| Crystal | Space group | Case | Method | Remark | Substitution energy E_sub [eV] |
|---|---|---|---|---|---|
| Ag₂SeTe₂ | P-1 | P_Te defect, 1-in-14 replacement | hybrid DFT (HSE06) | doubtful: it includes the strain energy of another functional's geometry | 0.6 |
| CaCu₂O₄Sb₂Se₂ | C2/m | Ge_Sb defect, 1-in-8 replacement | PET-MAD-S 1.6 (machine-learned potential) | doubtful: it includes the strain energy of another functional's geometry | 0.3 |
| BiSe₃Te₄Y₈ | R-3m | Br_Se defect, 1-in-6 replacement | DFT (PBEsol) | - | 1.5 |
| SiV₆W | Pm-3 | Mo_V defect, 1-in-24 replacement | PET-MAD-S 1.6 (machine-learned potential) | - | -0.2 |
| PdSnF6 | P-31c | Bi substituting for Pd, 1 in 6 | r2SCAN+rVV10 | - | -4.8 |
| CuHfS₃Tl | Cmcm | Zr_Hf defect, 1-in-6 replacement | hybrid DFT (HSE06) | doubtful: it includes the strain energy of another functional's geometry | -0.1 |
| Ba2BiTaO6 | R-3 | Na substituting for Ta, 1 in 4 | r2SCAN+rVV10 | - | 8.9 |
| Ba₂LaO₆Ta | R-3 | Bi_Ba defect, 1-in-6 replacement | hybrid DFT (HSE06) | - | 6.1 |
| Sn2GeSi5 | P3m1 | Ga substituting for Ge (site 2 of 2), 1 in 6 | PET-OMat-S (machine-learned potential) | - | 0.2 |
| AuSn₂ | C2/c | Al_Sn defect, 1-in-16 replacement | BLYP | doubtful: it includes the strain energy of another functional's geometry | -0.4 |
| Ge | P-3m1 | Ta substituting for Ge, 1 in 36 | DFT (r2SCAN) | doubtful | 2.8 |
| ordered WGe₀.₅Si₁.₅ | P2₁/m | As_Ge defect, 1-in-4 replacement | DFT (PBEsol) | - | 0.5 |